Relaxed structures from a DFT study of B on Se's site in Ge4SeS3 (P-1)

They can include metastable forms and reference structures, such as a clean host or a free molecule. Learned potentials proposed many of the starting structures, and made any amorphous part.

A periodic cell (BGe32S24Se7, charge -3), relaxed in r2SCAN+rVV10:
64
Lattice="2.3529 -11.3034 -0.0003 -11.5463 -0.0593 -0.0006 -3.515 2.8268 -10.6645" pbc="T T T"
Ge -4.592 -4.559 -9.451
Ge -6.866 -7.45 -9.377
Ge -8.063 -1.756 -9.425
Ge -2.24 -1.757 -9.36
Ge -11.482 1.019 -9.361
Ge -10.312 -4.645 -9.342
Ge -5.69 1.051 -9.315
S -9.215 -7.887 -9.065
S -3.395 -7.857 -9.091
S -12.671 -5.112 -9.096
S -10.43 -2.192 -9.078
S -8.122 0.656 -9.069
Ge -0.907 -7.548 -8.961
S -6.958 -5.019 -9.043
S -4.626 -2.159 -9.03
S -13.843 0.575 -9.044
S -3.97 -5.048 -7.068
S -9.834 -5.009 -7.012
S -10.952 0.613 -6.989
S -5.207 0.68 -6.982
B -0.437 -7.895 -6.941
Se -6.367 -7.798 -6.889
Se -7.537 -2.153 -6.928
Se -1.751 -2.154 -6.87
Ge -3.829 -7.439 -6.794
Ge -1.605 -4.707 -6.799
Ge -7.489 -4.692 -6.676
Ge -10.792 -1.794 -6.696
Ge -5.022 -1.685 -6.666
Ge -8.575 0.982 -6.69
Ge -9.922 -7.531 -6.648
Ge -2.766 1.308 -6.635
Ge -1.457 -7.07 -5.306
Ge -9.937 -9.532 -4.004
Ge -4.086 -9.486 -3.983
Ge -7.697 -6.735 -3.99
Ge -11.12 -3.899 -3.934
Ge -5.263 -3.892 -3.94
Ge -8.898 -1.088 -3.911
Ge -3.109 -1.089 -3.94
S -1.745 -9.29 -3.771
Se -10.842 -6.376 -3.827
Se -5.144 -6.386 -3.698
Se -12.147 -0.74 -3.666
Se -6.402 -0.728 -3.71
S -7.565 -9.14 -3.643
S -8.738 -3.473 -3.636
S -2.921 -3.515 -3.619
S -4.589 -9.159 -1.6
S 1.111 -9.109 -1.643
S -8.095 -6.31 -1.58
S -5.802 -3.516 -1.568
S -0.003 -3.517 -1.559
S -3.505 -0.669 -1.553
S -2.281 -6.323 -1.535
S -9.268 -0.655 -1.543
Ge -1.287 -9.49 -1.44
Ge -6.994 -9.531 -1.265
Ge 1.016 -6.696 -1.346
Ge -8.199 -3.918 -1.284
Ge -4.576 -6.724 -1.209
Ge -2.403 -3.996 -1.249
Ge -5.854 -1.094 -1.221
Ge -11.627 -1.122 -1.124

A periodic cell (BGe32S24Se7, charge -1), relaxed in r2SCAN+rVV10 with forces of up to 0.13 eV/Å left:
64
Lattice="2.3529 -11.3034 -0.0003 -11.5463 -0.0593 -0.0006 -3.515 2.8268 -10.6645" pbc="T T T"
Ge -4.7 -4.473 -9.607
Ge -6.846 -7.417 -9.363
Ge -2.26 -1.781 -9.363
Ge -8.072 -1.745 -9.378
Ge -11.449 0.998 -9.351
Ge -10.321 -4.675 -9.29
Ge -5.695 1.081 -9.283
S -9.194 -7.882 -9.063
S -13.832 0.568 -9.062
Ge -0.905 -7.561 -9.008
S -7.01 -4.996 -9.049
S -10.44 -2.231 -9.028
S -4.655 -2.116 -9.043
S -8.108 0.681 -9.016
S -3.334 -7.841 -8.858
S -12.658 -5.17 -8.928
S -9.777 -5.067 -6.957
S -4.026 -4.997 -7.028
S -10.954 0.614 -6.974
S -5.12 0.636 -6.97
B -0.33 -7.989 -6.949
Se -7.538 -2.139 -6.892
Se -1.783 -2.136 -6.854
Se -6.39 -7.768 -6.847
Ge -9.838 -7.478 -6.689
Ge -7.416 -4.677 -6.651
Ge -10.812 -1.792 -6.665
Ge -5.002 -1.755 -6.655
Ge -2.778 1.196 -6.69
Ge -3.886 -7.308 -6.587
Ge -1.719 -4.671 -6.648
Ge -8.589 0.997 -6.648
Ge -1.292 -7.27 -5.312
Ge -9.896 -9.552 -3.992
Ge -4.165 -9.437 -4.003
Ge -7.605 -6.784 -4.023
S -1.78 -9.169 -3.869
Ge -11.216 -3.851 -3.93
Ge -5.292 -3.864 -3.921
Ge -8.926 -1.079 -3.923
Ge -3.075 -1.122 -3.943
Se -11.034 -6.38 -3.831
S -8.81 -3.49 -3.661
Se -12.123 -0.756 -3.655
Se -6.403 -0.676 -3.744
S -7.529 -9.181 -3.624
Se -5.108 -6.357 -3.627
S -2.937 -3.531 -3.572
S -8.164 -6.316 -1.651
S -4.564 -9.163 -1.599
S 1.132 -9.115 -1.622
S -5.85 -3.474 -1.576
S -3.54 -0.566 -1.585
S -0.021 -3.537 -1.544
S -9.25 -0.675 -1.537
Ge -1.26 -9.429 -1.448
S -2.3 -6.32 -1.412
Ge 1.014 -6.717 -1.311
Ge -8.251 -3.901 -1.323
Ge -5.901 -1.038 -1.253
Ge -6.964 -9.553 -1.249
Ge -2.42 -3.954 -1.188
Ge -4.609 -6.741 -1.112
Ge -11.61 -1.14 -1.105

A periodic cell (BGe32S24Se7, charge -1, atomic moments summing to 1.3 μB), relaxed in r2SCAN+rVV10 with forces of up to 0.15 eV/Å left:
64
Lattice="2.3529 -11.3034 -0.0003 -11.5463 -0.0593 -0.0006 -3.515 2.8268 -10.6645" pbc="T T T"
Ge -4.747 -4.432 -9.711
Ge -6.845 -7.421 -9.38
Ge -8.057 -1.757 -9.374
Ge -2.265 -1.794 -9.369
Ge -10.323 -4.674 -9.299
Ge -11.443 0.982 -9.333
Ge -5.69 1.072 -9.297
S -7.033 -5 -9.067
S -4.663 -2.085 -9.052
S -9.193 -7.907 -9.031
S -3.374 -7.83 -8.971
Ge -0.925 -7.539 -8.951
S -12.68 -5.135 -8.984
S -10.428 -2.229 -9.03
S -13.823 0.556 -9.028
S -8.103 0.668 -9.021
S -4.038 -4.992 -7.058
S -9.799 -5.068 -6.962
S -10.933 0.595 -6.966
S -5.136 0.662 -6.953
B -0.34 -7.975 -6.919
Se -6.364 -7.785 -6.861
Se -7.534 -2.153 -6.885
Se -1.786 -2.151 -6.849
Ge -9.835 -7.494 -6.698
Ge -3.88 -7.307 -6.681
Ge -7.432 -4.693 -6.667
Ge -1.74 -4.676 -6.701
Ge -10.8 -1.816 -6.665
Ge -5.007 -1.738 -6.663
Ge -8.56 0.979 -6.65
Ge -2.793 1.214 -6.725
Ge -1.359 -7.184 -5.283
Ge -9.905 -9.532 -3.974
Ge -4.144 -9.455 -3.966
Ge -7.627 -6.763 -3.985
Ge -11.167 -3.873 -3.918
Ge -5.277 -3.873 -3.919
Ge -8.903 -1.095 -3.914
Ge -3.094 -1.1 -3.926
S -1.775 -9.194 -3.805
Se -10.954 -6.377 -3.806
Se -12.132 -0.745 -3.665
Se -6.397 -0.698 -3.717
S -7.533 -9.167 -3.622
Se -5.109 -6.371 -3.638
S -8.774 -3.495 -3.642
S -2.929 -3.514 -3.572
S -4.596 -9.166 -1.567
S 1.131 -9.116 -1.614
S -8.121 -6.321 -1.606
S -5.83 -3.492 -1.563
S -3.529 -0.6 -1.567
S -0.017 -3.493 -1.527
S -9.263 -0.676 -1.542
Ge -1.265 -9.456 -1.434
S -2.296 -6.316 -1.406
Ge -6.996 -9.552 -1.254
Ge 1.036 -6.715 -1.314
Ge -8.224 -3.908 -1.299
Ge -2.417 -3.938 -1.185
Ge -11.634 -1.119 -1.15
Ge -5.891 -1.065 -1.235
Ge -4.626 -6.738 -1.124

A periodic cell (BGe32S24Se7, charge +1), relaxed in r2SCAN+rVV10 with forces of up to 0.23 eV/Å left:
64
Lattice="2.3529 -11.3034 -0.0003 -11.5463 -0.0593 -0.0006 -3.515 2.8268 -10.6645" pbc="T T T"
Ge -13.698 -2.039 -9.395
Ge -7.954 -1.76 -9.395
Ge -11.316 0.848 -9.417
Ge -7.078 -7.375 -9.298
Ge -10.278 -4.675 -9.296
Ge -4.589 -4.598 -9.341
Ge -5.549 1.087 -9.317
Ge -1.007 -7.369 -9.165
S -13.653 0.34 -9.23
S -10.358 -2.253 -9.084
S -4.572 -2.181 -9.082
S -7.962 0.674 -9.072
S -12.691 -5.085 -9.045
S -7.004 -4.975 -8.992
S -9.553 -8.124 -8.943
S -3.3 -7.8 -8.916
B -11.081 -8.149 -7.793
S -4.065 -4.962 -6.974
S -10.844 0.553 -7.03
S -4.857 0.757 -7.042
Ge -2.398 1.22 -7.013
Se -6.416 -7.794 -6.889
S -9.776 -4.939 -6.895
Se -1.716 -2.172 -6.891
Se -7.429 -2.081 -6.907
Ge -1.674 -4.689 -6.666
Ge -10.71 -1.836 -6.699
Ge -4.846 -1.656 -6.715
Ge -8.475 0.972 -6.725
Ge -3.92 -7.337 -6.567
Ge -7.364 -4.602 -6.606
Ge -10.196 -7.1 -6.137
Ge -9.931 -9.585 -4.026
Ge -4.231 -9.511 -3.951
Ge -7.753 -6.851 -3.989
Ge -11.139 -3.763 -3.998
Ge -5.355 -3.834 -3.97
Ge -8.845 -1.11 -4.004
Ge -3.086 -1.055 -3.996
Ge -2.162 -6.693 -3.902
Se -11.161 -6.339 -3.835
Se -6.343 -0.719 -3.764
S -1.877 -9.075 -3.663
Se -5.256 -6.382 -3.734
S -8.744 -3.522 -3.692
S -2.971 -3.475 -3.676
Se -12.12 -0.771 -3.73
S -7.585 -9.213 -3.6
S 1.059 -9.13 -1.676
S -4.709 -9.174 -1.562
S -8.172 -6.389 -1.648
S -5.823 -3.524 -1.612
S -0.043 -3.523 -1.625
S -9.216 -0.743 -1.621
S -3.486 -0.629 -1.626
S -2.427 -6.291 -1.533
Ge -1.309 -9.534 -1.333
Ge 1.041 -6.762 -1.284
Ge -8.227 -3.939 -1.344
Ge -2.462 -3.84 -1.308
Ge -5.861 -1.094 -1.269
Ge -7.059 -9.667 -1.23
Ge -4.807 -6.746 -1.217
Ge -11.578 -1.157 -1.213

A periodic cell (BGe32S24Se7, charge +3), relaxed in r2SCAN+rVV10 with forces of up to 0.10 eV/Å left:
64
Lattice="2.3529 -11.3034 -0.0003 -11.5463 -0.0593 -0.0006 -3.515 2.8268 -10.6645" pbc="T T T"
Ge -10.344 -4.302 -10.221
Ge -12.643 -7.405 -9.652
Ge -4.724 -4.591 -9.545
Ge -2.255 -1.76 -9.501
Ge -11.34 0.893 -9.409
Ge -6.853 -7.476 -9.332
Ge -7.957 -1.774 -9.34
S -9.224 -8.014 -9.183
S -10.347 -2.146 -9.162
S -4.675 -2.114 -9.17
Ge -5.606 1.085 -9.244
S -13.745 0.588 -9.101
S -3.386 -7.828 -8.96
S -12.685 -5.063 -9.014
S -7.057 -5.063 -9.025
S -7.977 0.622 -8.978
B -11.579 -5.918 -7.918
Ge -10.772 -7.88 -7.387
S -4.332 -4.868 -6.971
S -10.869 0.521 -7.001
Se -6.382 -7.873 -6.854
Se -7.462 -2.244 -6.881
Se -1.836 -2.002 -6.908
S -4.964 0.728 -6.94
S -10.291 -5.634 -6.777
Ge -10.813 -1.887 -6.72
Ge -4.994 -1.647 -6.69
Ge -2.499 0.825 -6.694
Ge -3.906 -7.291 -6.618
Ge -6.883 -4.713 -6.616
Ge -8.506 0.905 -6.622
Ge -2.178 -4.316 -5.796
Ge -9.818 -9.63 -3.993
Ge -4.089 -9.52 -4.013
Ge -7.587 -6.923 -4
Ge -8.858 -1.184 -4.003
Ge -3.077 -1.028 -3.983
Ge -5.444 -3.864 -3.946
Ge -1.859 -6.754 -3.775
Ge -11.113 -3.968 -3.824
Se -6.332 -0.746 -3.779
S -7.447 -9.29 -3.65
S -1.716 -9.128 -3.677
Se -5.119 -6.394 -3.711
S -3.065 -3.452 -3.71
Se -12.083 -0.854 -3.742
Se -10.899 -6.477 -3.61
S -8.743 -3.602 -3.639
S -4.54 -9.233 -1.609
S 1.19 -9.228 -1.596
S -5.794 -3.519 -1.614
S -9.2 -0.763 -1.624
S -3.449 -0.702 -1.62
S -8.072 -6.365 -1.522
S -2.285 -6.41 -1.373
S 0.075 -3.539 -1.448
Ge -6.918 -9.685 -1.312
Ge -1.206 -9.614 -1.312
Ge -4.638 -6.855 -1.272
Ge -8.181 -3.848 -1.284
Ge -5.84 -1.09 -1.288
Ge 1.082 -6.852 -1.184
Ge -11.588 -1.159 -1.248
Ge -2.2 -4.013 -0.696

A periodic cell (BGe32S24Se7, charge -2, atomic moments summing to 0.6 μB), relaxed in r2SCAN+rVV10 with forces of up to 0.24 eV/Å left:
64
Lattice="2.3529 -11.3034 -0.0003 -11.5463 -0.0593 -0.0006 -3.515 2.8268 -10.6645" pbc="T T T"
Ge -4.605 -4.539 -9.47
Ge -6.865 -7.428 -9.389
Ge -8.059 -1.753 -9.412
Ge -2.252 -1.765 -9.374
Ge -11.484 1.027 -9.371
Ge -10.303 -4.658 -9.331
Ge -5.681 1.074 -9.307
S -9.226 -7.864 -9.081
S -10.43 -2.213 -9.064
S -13.854 0.574 -9.055
S -3.346 -7.842 -8.979
Ge -12.42 -7.637 -9.007
S -12.645 -5.165 -9.018
S -6.963 -5.009 -9.041
S -4.637 -2.145 -9.032
S -8.103 0.667 -9.05
B -0.39 -7.945 -6.952
S -9.797 -5.034 -6.988
S -3.985 -5.025 -7.038
S -10.967 0.621 -6.995
S -5.169 0.659 -6.969
Se -6.403 -7.783 -6.894
Se -7.531 -2.141 -6.915
Se -1.766 -2.131 -6.882
Ge -9.898 -7.474 -6.687
Ge -3.878 -7.399 -6.687
Ge -7.44 -4.678 -6.666
Ge -1.633 -4.675 -6.726
Ge -10.803 -1.782 -6.691
Ge -5.009 -1.726 -6.658
Ge -8.598 0.997 -6.682
Ge -2.808 1.255 -6.667
Ge -1.391 -7.157 -5.261
Ge -9.905 -9.551 -4.017
Ge -4.126 -9.485 -4.004
Ge -7.63 -6.756 -4.01
Se -10.917 -6.382 -3.853
Ge -11.148 -3.874 -3.938
Ge -5.271 -3.883 -3.932
Ge -8.906 -1.091 -3.925
Ge -3.089 -1.119 -3.947
S -1.754 -9.246 -3.842
S -7.533 -9.161 -3.651
Se -5.11 -6.382 -3.675
S -8.755 -3.486 -3.658
Se -12.136 -0.758 -3.672
Se -6.399 -0.726 -3.727
S -2.922 -3.535 -3.606
S 1.11 -9.113 -1.667
S -4.58 -9.17 -1.611
S -8.133 -6.326 -1.623
S -5.817 -3.501 -1.573
S -0.003 -3.531 -1.558
S -3.515 -0.609 -1.578
Ge -1.288 -9.448 -1.466
S -2.279 -6.323 -1.497
S -9.252 -0.673 -1.548
Ge 0.999 -6.71 -1.359
Ge -6.988 -9.55 -1.269
Ge -8.218 -3.924 -1.31
Ge -4.578 -6.743 -1.169
Ge -2.401 -3.983 -1.226
Ge -5.866 -1.072 -1.236
Ge -11.613 -1.136 -1.128

A periodic cell (BGe32S24Se7, atomic moments summing to 0.6 μB), relaxed in r2SCAN+rVV10 with forces of up to 0.29 eV/Å left:
64
Lattice="2.3529 -11.3034 -0.0003 -11.5463 -0.0593 -0.0006 -3.515 2.8268 -10.6645" pbc="T T T"
Ge -13.689 -2.026 -9.388
Ge -7.964 -1.743 -9.399
Ge -11.361 0.889 -9.42
Ge -7.127 -7.376 -9.287
Ge -10.291 -4.668 -9.298
Ge -4.576 -4.617 -9.322
Ge -5.571 1.099 -9.302
Ge -12.525 -7.474 -9.246
S -13.681 0.356 -9.213
S -12.692 -5.078 -9.057
S -10.364 -2.235 -9.088
S -4.563 -2.194 -9.079
S -7.985 0.685 -9.065
S -7 -4.973 -8.998
S -9.603 -8.1 -8.906
S -3.336 -7.807 -8.931
B -11.149 -8.108 -7.722
S -4.043 -4.976 -6.969
S -10.869 0.561 -7.038
S -4.898 0.751 -7.031
Ge -2.417 1.241 -6.977
Se -6.409 -7.779 -6.893
S -9.791 -4.927 -6.912
Se -1.707 -2.196 -6.883
Se -7.435 -2.07 -6.916
Ge -1.632 -4.723 -6.698
Ge -10.715 -1.833 -6.707
Ge -4.858 -1.654 -6.72
Ge -8.509 0.986 -6.717
Ge -3.897 -7.366 -6.606
Ge -7.407 -4.594 -6.617
Ge -10.065 -7.177 -6.142
Ge -9.952 -9.571 -4.044
Ge -7.745 -6.805 -4.004
Ge -5.326 -3.856 -3.969
Ge -11.129 -3.815 -3.993
Ge -8.867 -1.112 -3.987
Ge -3.08 -1.067 -4.017
Ge -4.228 -9.498 -3.935
Ge -2.119 -6.685 -3.902
Se -11.105 -6.378 -3.8
Se -12.119 -0.768 -3.758
Se -6.363 -0.718 -3.763
S -7.603 -9.188 -3.664
S -1.871 -9.077 -3.657
Se -5.204 -6.395 -3.729
S -8.738 -3.524 -3.683
S -2.952 -3.479 -3.662
S 1.074 -9.156 -1.667
S -4.706 -9.169 -1.553
S -8.144 -6.396 -1.615
S -5.818 -3.525 -1.611
S -0.03 -3.517 -1.623
S -9.249 -0.707 -1.616
S -3.487 -0.639 -1.641
S -2.385 -6.295 -1.53
Ge -7.099 -9.614 -1.269
Ge -1.3 -9.548 -1.327
Ge 1.067 -6.783 -1.257
Ge -8.22 -3.952 -1.331
Ge -2.433 -3.853 -1.292
Ge -5.863 -1.096 -1.278
Ge -4.773 -6.745 -1.215
Ge -11.614 -1.139 -1.229

A periodic cell (BGe32S24Se7, charge +2, atomic moments summing to 0.6 μB), relaxed in r2SCAN+rVV10 with forces of up to 0.23 eV/Å left:
64
Lattice="2.3529 -11.3034 -0.0003 -11.5463 -0.0593 -0.0006 -3.515 2.8268 -10.6645" pbc="T T T"
Ge -6.995 -7.343 -9.363
Ge -4.568 -4.596 -9.357
Ge -13.7 -2.069 -9.403
Ge -7.929 -1.778 -9.39
Ge -11.296 0.836 -9.439
Ge -5.55 1.09 -9.362
Ge -10.255 -4.69 -9.267
S -13.647 0.332 -9.291
Ge -1.005 -7.359 -9.228
S -10.331 -2.272 -9.073
S -4.564 -2.176 -9.094
S -7.942 0.658 -9.064
S -9.532 -8.12 -8.964
S -12.663 -5.087 -8.988
S -6.973 -4.965 -9.005
S -3.298 -7.806 -8.928
B -11.001 -8.094 -7.807
S -10.852 0.541 -7.055
Ge -2.454 1.244 -7.143
S -4.074 -4.959 -6.979
S -4.798 0.753 -7.042
Se -6.413 -7.8 -6.938
S -9.74 -4.941 -6.865
Se -7.386 -2.091 -6.903
Se -1.716 -2.13 -6.889
Ge -10.705 -1.837 -6.698
Ge -4.811 -1.691 -6.729
Ge -8.487 0.973 -6.722
Ge -3.925 -7.343 -6.573
Ge -1.699 -4.662 -6.61
Ge -7.32 -4.611 -6.603
Ge -10.125 -7.092 -6.069
Ge -9.952 -9.575 -3.951
Ge -7.751 -6.878 -3.985
Ge -11.143 -3.765 -4.007
Ge -5.358 -3.847 -3.986
Ge -8.852 -1.112 -4.015
Ge -3.109 -1.054 -3.976
Ge -4.236 -9.518 -3.935
Ge -2.174 -6.71 -3.897
Se -11.173 -6.346 -3.839
Se -6.352 -0.725 -3.772
Se -5.261 -6.399 -3.748
S -8.753 -3.525 -3.701
S -2.977 -3.475 -3.684
Se -12.14 -0.767 -3.73
S -7.607 -9.224 -3.579
S -1.884 -9.085 -3.644
S -8.185 -6.376 -1.67
S 1.045 -9.118 -1.622
S -5.826 -3.535 -1.633
S -0.05 -3.528 -1.637
S -9.227 -0.753 -1.628
S -3.495 -0.635 -1.61
S -4.712 -9.184 -1.544
S -2.435 -6.297 -1.536
Ge -8.223 -3.929 -1.365
Ge -1.327 -9.543 -1.309
Ge 1.029 -6.739 -1.29
Ge -2.467 -3.847 -1.318
Ge -5.876 -1.107 -1.284
Ge -7.057 -9.686 -1.204
Ge -4.817 -6.749 -1.216
Ge -11.587 -1.166 -1.232

A periodic cell (BGe32S24Se7, charge +2, atomic moments summing to 0.6 μB), relaxed in r2SCAN+rVV10 with forces of up to 0.29 eV/Å left:
64
Lattice="2.3529 -11.3034 -0.0003 -11.5463 -0.0593 -0.0006 -3.515 2.8268 -10.6645" pbc="T T T"
Ge -12.765 -7.254 -10.15
Ge -6.883 -7.346 -9.672
Ge -4.498 -4.481 -9.537
Ge -11.383 0.983 -9.49
Ge -8.014 -1.792 -9.405
Ge -2.241 -1.714 -9.446
Ge -10.174 -4.727 -9.343
S -6.88 -4.943 -9.198
S -13.782 0.671 -9.221
Ge -5.514 1.058 -9.236
S -9.242 -7.904 -9.132
S -12.547 -5.12 -9.106
S -10.392 -2.312 -9.079
S -4.655 -2.082 -9.15
S -7.946 0.635 -9.086
S -3.335 -7.695 -8.959
B -3.18 -6.75 -7.359
S -3.967 -5.013 -7.211
S -10.867 0.536 -7.108
Se -6.539 -7.833 -7.031
S -9.579 -5.18 -7
Se -7.518 -2.136 -6.943
Se -1.889 -1.854 -6.903
S -4.949 0.611 -6.938
Ge -1.584 -5.455 -6.756
Ge -7.252 -4.655 -6.767
Ge -4.971 -1.8 -6.761
Ge -2.465 0.679 -6.812
Ge -8.546 0.929 -6.763
Ge -9.202 -7.558 -6.734
Ge -10.876 -1.847 -6.736
Ge -4.273 -7.735 -5.792
Ge -11.054 -3.928 -4.058
Ge -9.787 -9.61 -4.02
Ge -7.694 -6.832 -3.975
Ge -5.24 -3.811 -4.025
Ge -8.781 -1.185 -4.014
Ge -1.902 -6.757 -3.871
Ge -3.001 -1.088 -3.945
Ge -4.007 -9.655 -3.839
Se -10.959 -6.483 -3.798
Se -5.167 -6.399 -3.767
Se -6.229 -0.852 -3.784
Se -12.017 -0.804 -3.782
S -7.432 -9.225 -3.672
S -8.655 -3.583 -3.711
S -2.876 -3.489 -3.69
S -1.682 -9.171 -3.638
S -8.043 -6.372 -1.652
S 0.043 -3.544 -1.65
S 1.199 -9.124 -1.556
S -5.719 -3.594 -1.636
S -9.149 -0.753 -1.623
S -3.368 -0.69 -1.568
S -4.513 -9.239 -1.473
S -2.252 -6.304 -1.543
Ge -8.129 -3.947 -1.357
Ge -6.929 -9.668 -1.322
Ge -1.213 -9.596 -1.29
Ge -10.427 -6.711 -1.291
Ge -2.366 -3.844 -1.328
Ge -11.529 -1.208 -1.303
Ge -5.744 -1.196 -1.255
Ge -4.576 -6.811 -1.069

A periodic cell (BGe32S24Se7, charge +1), relaxed in r2SCAN+rVV10 with forces of up to 0.23 eV/Å left:
64
Lattice="2.3529 -11.3034 -0.0003 -11.5463 -0.0593 -0.0006 -3.515 2.8268 -10.6645" pbc="T T T"
Ge -12.346 -7.274 -9.799
Ge -6.765 -7.433 -9.436
Ge -4.589 -4.655 -9.366
Ge -10.316 -4.525 -9.425
Ge -8.006 -1.784 -9.395
Ge -2.379 -1.609 -9.389
Ge -11.529 1.088 -9.368
S -9.124 -7.859 -9.158
S -12.71 -4.956 -9.185
S -6.981 -5.037 -9.096
S -4.664 -2.205 -9.068
S -10.392 -2.127 -9.098
Ge -5.514 0.821 -9.148
S -7.963 0.632 -9.034
S -13.934 1.066 -8.829
S -2.543 -8.115 -8.445
B -0.768 -8.594 -7.858
Ge -10.35 -7.592 -7.058
S -9.985 -5.088 -7.115
S -4.036 -4.979 -7.002
Se -1.768 -2.113 -6.954
S -10.9 0.663 -7.037
Se -6.291 -7.816 -6.949
Se -7.556 -2.256 -6.907
Ge -1.628 -4.657 -6.798
S -5.231 0.443 -6.8
Ge -7.594 -4.805 -6.72
Ge -10.785 -1.739 -6.732
Ge -8.526 0.958 -6.69
Ge -5.031 -1.951 -6.609
Ge -3.014 1.263 -6.257
Ge -3.963 -7.238 -6.175
Ge -9.907 -9.501 -3.998
Ge -4.15 -9.54 -3.982
Ge -7.722 -6.782 -4.014
Ge -11.075 -3.846 -3.967
Ge -5.281 -3.843 -3.96
Ge -8.845 -1.117 -3.996
Ge -1.911 -6.652 -3.905
Ge -3.084 -1.078 -3.947
S -1.752 -9.092 -3.751
Se -10.938 -6.383 -3.776
Se -12.132 -0.719 -3.78
S -7.52 -9.18 -3.719
Se -5.184 -6.38 -3.743
S -8.701 -3.519 -3.693
S -2.903 -3.504 -3.655
Se -6.341 -0.741 -3.695
S -4.524 -9.202 -1.622
S 1.121 -9.096 -1.585
S -8.065 -6.346 -1.645
S -5.758 -3.526 -1.601
S -0.007 -3.438 -1.584
S -9.263 -0.675 -1.625
S -3.453 -0.622 -1.561
S -2.25 -6.318 -1.537
Ge -6.954 -9.565 -1.384
Ge -1.267 -9.518 -1.372
Ge -10.436 -6.728 -1.281
Ge -8.17 -3.916 -1.339
Ge -2.396 -3.862 -1.3
Ge -11.637 -1.063 -1.297
Ge -4.613 -6.802 -1.185
Ge -5.822 -1.113 -1.206

A periodic cell (BGe32S24Se7, charge +1), relaxed in r2SCAN+rVV10 with forces of up to 0.17 eV/Å left:
64
Lattice="2.3529 -11.3034 -0.0003 -11.5463 -0.0593 -0.0006 -3.515 2.8268 -10.6645" pbc="T T T"
Ge -13.712 -2.021 -9.389
Ge -7.952 -1.775 -9.394
Ge -11.371 0.891 -9.397
Ge -7.09 -7.393 -9.254
Ge -10.25 -4.699 -9.306
Ge -4.565 -4.616 -9.345
Ge -5.581 1.061 -9.313
Ge -0.998 -7.433 -9.195
S -13.692 0.352 -9.168
S -12.667 -5.12 -9.1
S -10.341 -2.274 -9.075
S -4.572 -2.201 -9.071
S -7.987 0.654 -9.06
S -6.976 -4.993 -8.987
S -9.582 -8.098 -8.886
S -3.337 -7.826 -8.95
B -11.11 -8.15 -7.692
S -4.02 -4.998 -6.994
S -10.868 0.539 -7.025
S -4.898 0.755 -7.028
Se -6.404 -7.816 -6.867
S -9.756 -4.942 -6.877
Se -1.693 -2.208 -6.893
Se -7.427 -2.108 -6.904
Ge -2.426 1.213 -6.933
Ge -1.63 -4.727 -6.741
Ge -10.709 -1.847 -6.697
Ge -4.86 -1.657 -6.705
Ge -8.501 0.95 -6.71
Ge -3.887 -7.377 -6.623
Ge -7.339 -4.624 -6.6
Ge -10.274 -7.056 -6.087
Ge -9.919 -9.576 -4.039
Ge -4.204 -9.522 -3.972
Ge -7.741 -6.856 -4.005
Ge -5.351 -3.833 -3.961
Ge -11.15 -3.724 -3.965
Ge -8.85 -1.104 -3.978
Ge -3.088 -1.059 -3.992
Ge -2.158 -6.708 -3.917
Se -11.158 -6.315 -3.817
Se -6.341 -0.728 -3.752
S -1.849 -9.089 -3.666
Se -5.251 -6.38 -3.736
S -8.751 -3.513 -3.667
S -2.973 -3.477 -3.665
Se -12.12 -0.754 -3.734
S -7.568 -9.214 -3.624
S 1.094 -9.144 -1.672
S -8.146 -6.388 -1.657
S -4.677 -9.184 -1.58
S -5.821 -3.528 -1.6
S -0.044 -3.516 -1.592
S -9.221 -0.716 -1.591
S -3.472 -0.631 -1.617
S -2.405 -6.292 -1.549
Ge -7.035 -9.632 -1.252
Ge -1.282 -9.537 -1.326
Ge -8.22 -3.938 -1.323
Ge -2.466 -3.842 -1.3
Ge -5.851 -1.095 -1.256
Ge -10.454 -6.846 -1.232
Ge -4.779 -6.761 -1.23
Ge -11.584 -1.132 -1.212

A periodic cell (BGe32S24Se7, atomic moments summing to 0.5 μB), relaxed in r2SCAN+rVV10 with forces of up to 0.26 eV/Å left:
64
Lattice="2.3529 -11.3034 -0.0003 -11.5463 -0.0593 -0.0006 -3.515 2.8268 -10.6645" pbc="T T T"
Ge -12.588 -7.537 -9.559
Ge -6.998 -7.427 -9.364
Ge -10.21 -4.7 -9.36
Ge -4.611 -4.616 -9.4
Ge -13.714 -1.927 -9.382
Ge -7.926 -1.81 -9.415
Ge -11.404 0.967 -9.421
S -12.697 -5.112 -9.27
Ge -5.605 1.02 -9.326
S -10.307 -2.28 -9.111
S -4.567 -2.202 -9.084
S -13.752 0.451 -9.106
S -7.996 0.606 -9.064
S -9.386 -7.982 -9.006
S -3.378 -7.866 -9.033
S -7.032 -5.017 -9.016
Ge -11.269 -7.935 -7.394
S -4.066 -5.029 -7.081
S -10.908 0.563 -7.055
S -5.004 0.673 -7.007
Se -6.391 -7.831 -6.928
S -9.88 -4.916 -6.898
Ge -1.634 -4.814 -6.872
Se -1.671 -2.26 -6.924
Se -7.443 -2.163 -6.916
Ge -3.876 -7.414 -6.713
Ge -10.699 -1.845 -6.715
Ge -4.915 -1.728 -6.698
Ge -8.546 0.947 -6.713
Ge -2.548 1.003 -6.73
Ge -7.355 -4.689 -6.625
B -10.792 -6.347 -6.202
Se -10.957 -6.42 -4.179
Ge -2.039 -6.721 -4.051
Ge -9.895 -9.574 -4.046
Ge -4.171 -9.547 -4.019
Ge -7.719 -6.835 -3.957
Ge -5.279 -3.888 -3.983
Ge -11.061 -3.825 -4.007
Ge -8.824 -1.169 -3.996
Ge -3.051 -1.099 -4.003
S -1.8 -9.11 -3.78
Se -5.163 -6.431 -3.783
Se -12.096 -0.788 -3.765
Se -6.326 -0.759 -3.777
S -7.538 -9.232 -3.67
S -8.678 -3.564 -3.667
S -2.905 -3.517 -3.681
S 1.091 -9.16 -1.686
S 0.054 -3.643 -1.656
S -4.596 -9.217 -1.63
S -8.003 -6.408 -1.574
S -2.233 -6.362 -1.647
S -5.754 -3.55 -1.615
S -9.227 -0.744 -1.619
S -3.462 -0.645 -1.635
Ge -1.296 -9.528 -1.405
Ge -7.005 -9.649 -1.301
Ge -4.637 -6.801 -1.293
Ge -8.135 -3.973 -1.302
Ge -2.344 -3.938 -1.336
Ge -11.587 -1.207 -1.251
Ge -5.824 -1.117 -1.282
Ge -10.277 -6.957 -0.842
